According to crystal optics for second-harmonic generation (r2SCAN+rVV10's bands, shifted to HSE06's gap), Sb(BO3)(TeO3) (P31c, trigonal) (wavelength: 1064) has a walk-off of the best phase-matched direction at 1064 nm of 2.8 degrees, a birefringence at 1064 nm of 0.084 and a shortest phase-matched harmonic of 364 nm.